First-principles data

compound  symmetry  functional  remark  excess enthalpy over a mechanical mixture of Cmc21 Mg₂SiO₄ and Cmc21 Zn₂SiO₄ [meV atom⁻¹]
MgZnSiO₄  Cmc2₁  PBEsol+U  doubtful: it includes the strain energy of another functional's geometry  2.609
MgZn₃Si₂O₈  Cm  r²SCAN+D4  doubtful: the cell and its end members may not have kept one structure  1.294